DFT results

rhombohedral PbZnSeTe [R3m] | PET-OMat-S (machine-learned potential) (remark: without LO-TO splitting) | highest phonon wavenumber at q = 0 (without LO–TO splitting) 161 cm⁻¹
Y3InGaN5 [R3m] | SevenNet-l3i5 (machine-learned potential) (remark: without LO-TO splitting) | highest phonon wavenumber at q = 0 (without LO–TO splitting) 582 cm⁻¹